## cubic LiTaRuSi (F-43m, #216)
WC results
hole mass (harmonic mean over directions): 0.616 m_e

## orthorhombic Zr₃Pd₅AuAl₃ (Imm2, #44)
HSE03 results
density of states within about 0.4 eV of the Fermi level: 0.469 states/eV per atom

## tetragonal Ag₂CuSbS₄ (I-42m, #121)
PBEsol+D3(BJ) results
calculated band gap: 0.00 eV

## orthorhombic Sr₂Ta₂O₇ (strontium pyrotantalate) (Cmcm, #63)
HSE06 results
calculated band gap: 4.42 eV
observed: band gap = 4.5 eV

## tetragonal Sr₂ScO₃Cl (P4/nmm, #129), -3% uniaxial deformation along [110]
r2SCAN results
lowest optical phonon at the zone centre (negative if imaginary): 53.11 cm⁻¹
mean electronic relative permittivity: 3.581
long-wavelength refractive index (mean over directions): 1.892

## TiNbMoAl (P4mm)
SevenNet-0 (machine-learned potential) results
elastic constant C44: 43.67 GPa
Poisson's ratio (Hill average): 0.423
longitudinal speed of sound in a polycrystal: 5.361 km/s
transverse speed of sound in a polycrystal: 1.953 km/s
elastic Debye temperature: 259.4 K

## cubic TiOsIrAl (F-43m, #216)
RPA@r2SCAN results
energy of formation: -0.89 eV/atom

## orthorhombic KGa₂F₇ (Cmmm, #65), fixed KSc₂F₇ cell
MS-PBEl results
calculated smallest direct gap: 3.426 eV

## orthorhombic Y₂Pd₄AlGa₃ (Amm2, #38)
HSE06 results
calculated band gap: 0.00 eV

## orthorhombic InGa₄Sb₅ (Imm2, #44)
r2SCAN results
remark: doubtful: the gap is so narrow that the bands may be inverted
mean electron mass: 0.02 m_e

## monoclinic NaIn₂GaI₄ (P2/m, #10), uniaxial [001] strain of +1.5%, laterally clamped
r2SCAN results
lowest optical phonon at the zone centre (negative if imaginary): 19.11 cm⁻¹
mean electronic relative permittivity: 5.848
long-wavelength refractive index (mean over directions): 2.418

## LaHSe2 (P21/m)
HSE12s results
calculated smallest direct gap: 2.820 eV

## tetragonal Hf₃ZrO₈ (P-4m2, #115), -2.25% equibiaxial strain in (100)
r2SCAN results
remark: without LO-TO splitting
top optical phonon: 693 cm-1

## orthorhombic Ga₃PAs₂ (Imm2, #44)
r2SCAN results
energy of formation: -0.47 eV/atom

## RbCsMgBrCl3 (I4mm), +3% biaxial strain in the (001) plane, other dimensions held
PBEsol+D3(BJ)+SOC results
remark: without LO-TO splitting
top optical phonon: 280 cm-1

## Ta2WCN2 (Pm)
AM05 results
volume: 11.1 Å³/atom